[r2SCAN] MgSiN2 (magnesium silicon nitride) (space group Pmc2_1, No. 26): maximum thickness-extensional electromechanical coupling k_t² = 6.6 %, d33,max = 5.8 pC/N, e33,max = 1.40 C m⁻², maximum effective transverse piezoelectric coefficient e31,f = 1.32 C m⁻², maximum longitudinal piezoelectric voltage coefficient = 62.9 mV m/N, max. harvester FoM e31,f²/ε = 20.3 GPa